First-principles data

crystal & space group & system & functional & remark & result \\
\hline
Ru(0001), with a quarter layer of O in hcp hollows (2×2) & - & C atom (bonded to 3 H and Si; one of 3 alike) of intact adsorbed SiMe3(OH), coverage 0.99 per nm² & PBEsol ΔSCF on r2SCAN+rVV10 geometries & not checked against measurements; the hole is probably overscreened in this small cell & core-level C 1s binding-energy shift (relative to C bonded to 3 H and Si in gaseous SiMe3(OH), after adding the adsorbate-free surface's work function) -0.62 eV \\
an extra O atom in amorphous Ni55W45 & - & mean over cells, without zero-point energy & RPBE on rescaled r2SCAN geometries & not checked against measurements; the glass itself settled at a site, which makes this unsure; a cell of the glass isn't fully settled; a most stable site has a host atom moved to another place, and a lower one may have been missed; a learned potential made the glass & energy change per atom on dissolving from triplet O$_2$ gas into the most stable site -1.80 eV \\
the aqueous cleavage of the Si-H bond of SiH(OH)2-H by F⁻ & - & 3 further explicit waters, etchant at 1 mol/L, associative path & DLPNO-CCSD(T)/CBS//B3LYP-D4 plus ωB97M-V/SMD solvation & this method missed its lab check; in ωB97M-V/SMD it lies below a neighboring minimum, so is no barrier from that side & ΔG(separated reactants → H-transfer TS3) at 25 °C 55.8 kJ/mol \\
amorphous Ga$_2$O$_3$ & - & Ga atom (with a share of the trapped electrons; neighbours O at 1.89, 1.90 and 1.91 Å; nearest metal Ga at 2.43 Å; 1.56 Å from the defect) at an O vacancy (charge 0; the missing O was bonded to 3 Ga; nearest metals Ga at 1.4 Å, Ga at 1.6 Å, Ga at 2.3 Å, Ga at 3.1 Å and Ga at 3.6 Å) & r2SCAN & not checked against measurements; a learned potential made the glass; with the core hole its sign may differ & initial-state Ga 1s core-level shift (CLS) from the mean Ga binding energy in the defect-free film 0.07 eV; Ga 1s BE shift (initial state only, same atom, defective minus pristine) 0.19 eV \\
zinc-blende SiGe & F-43m & P on Ge's site next to interstitial F, an ordered alloy, charge 0, C3v symmetry, local vibrational mode: the highest of 5, mainly a stretch of Si-F & PBEsol at r2SCAN's lattice & - & ω$_{harm}$ (64-site cell, 1 k-point) 438 cm⁻¹ \\
SiH$_3$CH$_3$* → SiH$_2$CH$_3$* + H* on the Si-terminated tetragonal MoSi$_2$(112) surface with 1.8 C$_6$H$_6$/nm² preadsorbed & - & A = 1.65 nm² & harmonic transition-state theory on r2SCAN+rVV10//rev-vdW-DF2 & the same calculation in rev-vdW-DF2 missed its lab check on clean surfaces' barriers & log10(k$_f$/s⁻¹) at 200 °C 6.1; log10(k$_f$/s⁻¹) at 300 °C 7.0; log10(k$_f$/s⁻¹) at 400 °C 7.7 \\
solution-phase [Ru(NH$_3$)$_4$(H$_2$O)$_2$]⁴⁺ in H2O & - & six-coordinate octahedral, total spin 1 & ωB97M-V/SMD//B3LYP-D4 with no outer waters & - & minimum Ru–NH3 Wiberg bond order 0.46; maximum ruthenium-ammonia Wiberg bond order 0.53; Ru–OH₂ bond order (Wiberg) 0.45 \\
magnesium aluminate spinel & Fd$\bar{3}$m & point defect $\mathrm{Ti_{Mg}}$ & r2SCAN & - & minimum Ti–O interatomic distance in charge state +1 1.93 angstrom; distance of the Ti atom from the lattice site, charge +1 0.00 angstrom; minimum Ti–O interatomic distance in charge state 0 2.04 angstrom; distance of the Ti atom from the lattice site, charge 0 0.00 angstrom \\
a-SiO$_2$ between two TiN(001) contacts (1.7 extra O/nm²) & - & Si atom (bonded to 3 O at 1.66 to 1.74 Å and 1 Ti at 2.78 Å; 1.2 Å from the defect's centre; 2.6 Å into the amorphous SiO2 from the electrode's outer plane) at an O vacancy (1.9 Å into the amorphous SiO2 from the electrode's outer plane) in a stack & r2SCAN & one small model of the interface & net atomic charge of Si from Bader analysis of the ground state 2.02 e; electron gain on the core-hole atom in bands within about 1 eV of the Fermi level 0.01 \\
Al(C2H5)(dmap) adsorbed on Al-terminated Ni2Al3(10-11) & - & dmap: 1-dimethylamino-2-propoxide & rev-vdW-DF2 & - & nearest-neighbour distance from adsorbate Al to surface Al 2.55 angstrom; minimum adsorbate–surface O–Al distance 1.92 angstrom; internal Al-C bond length of the adsorbate 2.00 angstrom; longest C-C bond length in the adsorbate 1.54 angstrom; internal Al-O bond length of the adsorbate 1.89 angstrom; internal C-O bond length of the adsorbate 1.45 angstrom \\
rutile tin dioxide & - & $\mathrm{N_{O}}$-$\mathrm{V_{O}}$, charge +1, Cs but nearly C2v symmetry, local vibrational mode: the only one & r2SCAN & - & fractional contribution of the defect's nitrogen atom to the kinetic energy of the mode 0.89; higher of the kinetic energy distribution (KED) fractions for the 2 tin atoms 1.98 Å from the defect's nitrogen 0.02; lesser of the fractional contributions to the mode kinetic energy from the 2 Sn neighbours 1.98 Å away from the N of the defect 0.02; inclination to the c axis of the motion of the nitrogen atom in the defect 0 degrees \\
gas-phase insertion TiCpCl3 + SiF2 → Ti(SiClF2)CpCl2 & - & - & transition-state theory with Eckart tunneling on PW6B95-D3(BJ)//ωB97X-D3(BJ) & the same calculation in ωB97M-V missed its lab check on rates; overstated, as the saddle lies below the reactants; may be far slower at low pressure & log₁₀[k$_∞$(100 °C)/(cm³ molec⁻¹ s⁻¹)] -15.0; log₁₀[k$_∞$(200 °C)/(cm³ molec⁻¹ s⁻¹)] -15.1; log₁₀[k$_∞$(300 °C)/(cm³ molec⁻¹ s⁻¹)] -15.2; log₁₀[k$_∞$(400 °C)/(cm³ molec⁻¹ s⁻¹)] -15.2 \\